DFT results

## polar Pca2_1 Hf₀.₅Zr₀.₅O₂(001) slab between the (110) faces of two tungsten electrodes shorted together, film of 8 cation layers, cation-ordered alloy, lattice-matched bcc W, sharp interfaces and one domain, cubic fluorite as the P = 0 reference, first metal plane of the top electrode made of Ru, P up, toward the top interface
r2SCAN+rVV10 results
remark: not checked against measurements; an electrode reconstructed
out-of-plane electric field in the film (negative if it opposes the polarization): 4.9 MV/cm

## a shorted capacitor of polar (Pca21) ZrO2 (001) between Mo(110) electrodes, 8 cation planes thick, bcc Mo strained to fit the film, abrupt single-domain model, polarization counted from cubic fluorite, with 1/2 O removed for each outermost cation at its top interface, polarized away from the top interface
RPBE on r2SCAN+rVV10 geometries results
remark: not checked against measurements
out-of-plane electric field in the film (negative if it opposes the polarization): 0.4 MV/cm

## MFM capacitor at V = 0 (film: Pca21 Hf₀.₅Zr₀.₅O₂ (001), both electrodes: TiN (111) with Ti termination), 8 cation layers, ordered alloy, rock-salt TiN pseudomorphic to the film, abrupt, single domain, P = 0 for cubic fluorite, electrode metal of the first plane at the top interface substituted by Ru, P pointing at the top interface
PBEsol on r2SCAN+rVV10 geometries results
remark: not checked against measurements
out-of-plane electric field in the film (negative if it opposes the polarization): 8.3 MV/cm